Calculated properties

Calculations on the recoil ejection of Cl from the surface of HCl-modified (1.7 nm⁻²) reconstructed a-InGaZnO₄ surface with OH (kick along the outward normal to the Cl atom, which has 1 Cl-Ga bond to the surface and is outermost, 1.16 nm² cell at 0 K) with r2SCAN molecular dynamics (remark: not checked against measurements; a learned potential made the glass; from the kinematics of one elastic head-on hit from behind, so not a sputtering threshold) yield a minimum incident He ion energy to reach the recoil threshold of 14.2 eV, a minimum incident Ne ion energy to reach the recoil threshold of 5.61 eV, a minimum incident Ar ion energy to reach the recoil threshold of 5.20 eV, a minimum incident Kr ion energy to reach the recoil threshold of 6.20 eV, a minimum incident Xe ion energy to reach the recoil threshold of 7.74 eV and a minimum incident electron energy to transfer the threshold recoil energy of 77.8 keV. Calculations on an O atom (bonded to 2 In and 2 Ga; 3.82 Å from the defect) at an O vacancy holding two H (charge +2; as one H on metal and a hydroxyl; the missing O was bonded to 2 In and 2 Ga; nearest metals Ga at 1.7 Å, In at 2.3 Å, In at 2.4 Å, Ga at 2.6 Å and In at 3.5 Å) in amorphous 3:2:1 indium-gallium-zinc oxide with HSE06 on r2SCAN geometries (remark: such values missed their lab check; a learned potential made the glass) yield a nuclear quadrupole coupling constant C_Q of ¹⁷O of -3.18 MHz. Calculations on Nb on Ga's site in zinc-blende GaAs (space group F-43m) (net spin 1 μB at charge +1 and 2 μB at charge 0) with HISS (remark: such barriers missed their lab check, and real ones can be far lower) yield a ΔEb for hole capture, q = 0 (classical, from potential energy curves along the configuration coordinate) of 0.04 eV and a Marcus barrier for hole capture in charge state 0 of 0.04 eV. Calculations on the conversion of adsorbed Ru(acac)3 into adsorbed Ru(CH₃C(O)CHC(CH₂)O)(acac)2 plus adsorbed H on Ru(0001) covered beforehand with 23.9 B per nm² (1.59 nm² cell, acac: acetylacetonate) with rev-vdW-DF2 (remark: the surface itself rearranges; the layer rearranges into a lower form than its reference; the search may have missed a lower arrangement of the layer) yield a d(C–H) at the transition state for the bond being cleaved of 1.80 Å, a transition-state imaginary-mode wavenumber with immobile slab atoms, sign dropped of 586 1/cm, a Bader charge on the adsorbate in the transition state (net) of -0.96 e and a ΔE_ZPE‡ for the forward reaction of -0.17 eV. Calculations on the reaction Cu(hfac)(vtms)* → Cu(hfac)* + vtms* on Al-terminated θ-CuAl2(001) precovered with 13.7 H per nm² (1.83 nm² cell, hfac: hexafluoroacetylacetonate, vtms: vinyltrimethylsilane, SiC5H12) with harmonic transition-state theory on optB88-vdW//rev-vdW-DF2 (remark: the same calculation in rev-vdW-DF2 missed its lab check on clean surfaces' barriers; the barrier may be far too high, as the path may not begin at the reactant's lowest pose; the saddle has no imaginary mode on a rigid slab; the surface itself rearranges; the layer rearranges into a higher form than its reference, and a lower one may exist; may include a further rebuilding of the surface; may be too fast, as any rise to the separated fragments isn't counted; further bonds break past the saddle) yield a log10 of the probability of reaction per impinging gas molecule at 300 °C, provided the layer does not block it of 0.0. Calculations on B interstitial at the (111) coherent twin boundary in cubic aluminium (space group Fm3̄m, No. 225) with r2SCAN (VASP) yield a net atomic charge of B from Bader analysis, lowest-energy site in the fault of -3.6 e, a minimum B–Al separation for the most stable site within the fault of 2.107 Å, a QTAIM charge of B at a site remote from the fault of -3.6 e, a d_min(B–Al) far from the fault of 2.121 Å and a relaxation volume far from the fault of 10.4 Å³. Calculations on a Ga atom (bonded to 4 O; 3.98 Å from the defect) at an O vacancy (charge 0; the missing O was bonded to 2 In, 1 Ga and 1 Zn; nearest metals Zn at 1.7 Å, Ga at 1.7 Å, In at 2.4 Å, In at 2.4 Å and Ga at 3.3 Å) in amorphous 4:1:1 indium-gallium-zinc oxide with r²SCAN (remark: not checked against measurements; a learned potential made the glass; with the core hole its sign may differ) yield a Ga 1s XPS binding energy shift (initial-state approximation) referenced to the mean of all Ga sites in the defect-free film of -0.04 eV and a defect-induced initial-state shift in the Ga 1s binding energy of the same atom of 0.10 eV. With r2SCAN ΔSCF on r2SCAN+rVV10 geometries, we obtain for a Ta atom (in C8H24N4Ta; bonded to 4 N, and to Ge of the surface) of the adsorbed product of the step Ta(NMe2)5 → Ta(NMe2)4* + NMe2* on bare Ge(100) slab with p(2×2) dimer buckling (coverage 0.78 per nm²) (remark: not checked against measurements; the product may have lower forms; less sure for a transition metal in a compound) an initial-state part of the Ta 4f7/2 shift (relative to Ta bonded to 5 N in gaseous Ta(NMe2)5) of 2.23 eV. Calculations on an O atom (bonded to 2 In and 2 Zn; 3.13 Å from the defect) at an O vacancy (charge +2; the missing O was bonded to 2 In and 2 Zn; nearest metals Zn at 1.8 Å, In at 2.6 Å, Zn at 2.6 Å, In at 2.7 Å and In at 3.4 Å) in amorphous In-Ga-Zn oxide (In:Ga:Zn = 2:1:3) with r²SCAN (remark: not checked against measurements; a learned potential made the glass; includes a lasting rearrangement of the glass; without the cell's charged background, about 0.2 eV higher per unit of positive charge; with the core hole its sign may differ) yield an O 1s XPS binding energy shift (initial-state approximation) referenced to the mean of all O sites in the defect-free film of -0.04 eV and a defect-induced initial-state shift in the O 1s binding energy of the same atom of 0.18 eV. With HSE06 ΔSCF on r2SCAN+rVV10 geometries, we obtain for a C atom (in C5HF6O2, which has no bond to the surface; bonded to H and 2 C) of reacted hexafluoroacetylacetone (enol) (split into C5HF6O2 (with no bond to the surface) and H (on O)) on GaN(0001) surface with 3/4 of the topmost Ga atoms terminated by OH and the remaining 1/4 by H₂O (coverage 0.95 per nm²) (remark: its lab check passed, but had no case like this; the slab has an unscreened polarization field; the surface is metastable, as it has a lower form; the slab's own field lowers the top's lines by roughly 0.2 eV against the substrate's; other products may be lower) a C 1s core-level binding energy (CLBE, from the surface's pre-adsorption vacuum level, aligned to one measured peak) of 289.46 eV. Calculations on ZnTe:Li (F-43m, [Li] = 1.1×10²¹ cm⁻³, 6.25% of the Zn sublattice) (periodic array of neutral dopants, at the undoped r2SCAN+rVV10 lattice, no spin-orbit coupling) with HSE06 on r2SCAN geometries (remark: not checked against measurements) yield a height of the L valley above the bottom of the conduction band in the pure host of 0.398 eV and a shift of the L-point conduction band valley relative to EC after doping of -0.032 eV. With LAK on r2SCAN geometries, we obtain for an In atom (bonded to 6 O at 2.03 to 2.29 Å) in amorphous In-Ga-O with In:Ga = 1:1 (defect-free, quenched sample 8) (remark: such values missed their lab check, which had only other elements; a learned potential made the glass) a ¹¹⁵In NMR quadrupolar coupling parameter C_Q of -226 MHz.